Calculated properties

- potassium tetrasilicate (space group P$\bar{1}$, triclinic), -0.8% uniaxial strain along [100]: GGA-PBEsol d$_{max}$ from K to its first coordination shell 3.070 Å, mean strain normal to the load axis 0.060 %
- ordered K$_{0.8}$Na$_{0.2}$Cl (space group C2/m, monoclinic), -1% biaxial strain in the (001) plane: GGA-PBE d$_{max}$ from K to its first coordination shell 3.227 Å, out-of-plane strain ε$_{⊥}$ for the (001) orientation 0.721 %